Compound	Symmetry	System	Theory	Remark	ΔE_sub [eV]
Hg₂ZnSTe₂	I-4m2	Cl_S defect, 1 in 5	DFT-LDA	doubtful: it includes the strain energy of another functional's geometry	0.0
Zr₇P₄	P-1	As_P defect (site 4 of 4), 1 in 16	GGA-PBEsol	-	0.5
Y₂CuAl₃	P3m1	Zn_Cu defect, 1 in 4	GGA-PBEsol	-	-0.4
In3Ga2AlAs6	P1	Si substituting for As (site 1 of 3), 1 in 18	r²SCAN	-	1.7